DFT results

crystal & space group & system & method & remark & result & experiment \\
\hline
In3ScO6 & Cm & - & SCAN & - & heat of formation -2.29 eV/atom & - \\
Na2H6SnO6 & R-3 & two-dimensional crystal, 2 layers & r²SCAN+D3(BJ) & - & ionization energy 6.10 eV & - \\
BiRb2AsO6 & Fm-3m & - & MACE-MPA-0 (machine-learned potential) & - & heat of formation -1.23 eV/atom & - \\
InSn & P63/mmc & (10-10) surface, 4.0 Å film & PBE & - & calculated energy gap 0.00 eV & bulk InSn (phase not stated): band gap = 0 eV (a metal, no gap) \\
rhombohedral Sb & - & neutral Va_Sb center, 32-atom cell, from the pure elements & PBEsol & - & energy of formation 1.50 eV & Sb (rhombohedral, R-3m): vacancy formation energy = 1.4 eV \\
Ag3Ti(111) surface & Pm-3m & 9.4 Å film & EAM (force field) & - & surface energy σ 1.02 J m⁻² & - \\
ScSbGe2Se5 & P3m1 & - & LDA & - & volume 22.8 Å³ per atom & - \\
NbVO4(100) surface & P-421m & 4.7 Å film & PBEsol & - & ⟨d_NN⟩ 1.853 Å; film thickness t from the outermost nuclear positions 4.457 Å; shortest interatomic distance 1.832 Å & - \\
In & I4/mmm & (001) surface, 9.0 Å film & PBEsol & - & ⟨d_NN⟩ 3.300 Å; film thickness t from the outermost nuclear positions 6.882 Å & - \\
ordered SrHf0.5Zr0.5S2O & C2/m & - & LDA & - & average distance from O to its 2 nearest neighbors 2.053 Å; average distance from S to its 2 nearest neighbors 2.485 Å & - \\
ordered Ga0.5Al0.5BN2 & Cm & - & PBE & - & direction-averaged hole mass m_h (harmonic mean) 0.691 mₑ & - \\
MgFeF4 & Cmmm & (100) surface, 13.3 Å film & HSEsol & - & magnetic moment per atom 0.67 Bohr magnetons per atom & - \\
orthorhombic SnCa2(001) surface & - & 4.8 Å film & r2SCAN & doubtful: it includes the strain energy of another functional's geometry & surface energy σ 0.88 J m⁻² & - \\
ZnFe3Na4As4 & Pmm2 & - & WC & doubtful: it includes the strain energy of another functional's geometry & heat of formation -0.24 eV/atom & - \\
ordered Ge0.1Si0.9 & Cm & - & PBEsol & doubtful: the k-points may have missed a band edge, or a crossing of bands & calculated largest E_g near the Fermi energy 0.555 eV; calculated occupied-unoccupied gap 0.555 eV & - \\
HfMoN2 & P-6m2 & - & r2SCAN & - & electronic density of states near the Fermi level (within about 0.4 eV) 0.520 states/eV per atom & - \\